Simulation summary

compound; symmetry; method; remark; heat of formation [eV atom⁻¹]
EuNdCuS₃; No. 62; PBE+U; -; -1.90
Co₂NiGe₆; No. 164; LDA; -; -0.26
MgCuAsCl; I-4m2; PBE; -; -0.46
TiOsP; No. 189; r2SCAN; -; -0.91
NbW3S7Se; P3m1; optB86b-vdW; doubtful: it includes the strain energy of another functional's geometry; -0.98
ZnHgSSe; No. 156; PBE; doubtful: it includes the strain energy of another functional's geometry; -0.41
SnWO5; Pmm2; PBE; -; -1.71
RuIr; No. 156; PBEsol; -; -0.03
Sr₂HfZrO₆; No. 123; revPBE; doubtful: it includes the strain energy of another functional's geometry; -3.10
Hf₃TiCN₃; No. 99; PBE; -; -1.57
MnFePd₆; No. 123; PBEsol; -; -0.14
Ca₂PBr; No. 187; revTPSS; -; -1.43